DFT results

Task: estimate the r²SCAN+rVV10 result for a free-standing (110) film of 10 cation layers cut from zinc blende (F-43m) ZnO (indexed on a 4.5 × 4.5 × 4.5 Å cell, 2×2 cell, with 3 HF taken up on each face per 58 Å² cell) (remark: not checked against measurements).
Answer: surface stress along the 6.43 Å cell edge (tensile positive) 2.17 N/m, transverse surface stress (90° to the 6.43 Å cell axis, tensile > 0) -0.22 N/m and shear surface stress along the 6.43 Å cell edge (absolute value) 0.00 N/m